| formula | system | theory | kinetic energy of the SiBr along the normal (at 9.35 fs) [eV] | kinetic energy of the SiBr along the normal (at 19.14 fs) [eV] | kinetic energy of the SiBr along the normal (at 29.24 fs) [eV] | kinetic energy of the SiBr along the normal (at 39.75 fs) [eV] | kinetic energy of the SiBr along the normal (at 52.6 fs) [eV] | kinetic energy of the SiBr along the normal (at 64.23 fs) [eV] |
|---|---|---|---|---|---|---|---|---|
| Si(100)-(2×1), with one H on each dimer atom, then modified (H replaced by Br: 5.1 per nm²) | recoil ejection of SiBr from the surface, kick along the outward normal to the group SiBr as a whole, which has 3 Si-Si bonds to the surface and whose Si lies 2.08 Å below the highest atom, 1.18 nm² cell at 0 K, one trajectory after a recoil of 17.54 eV | r²SCAN molecular dynamics | 16.58 | 14.44 | 12.18 | 10.93 | 9.90 | 9.09 |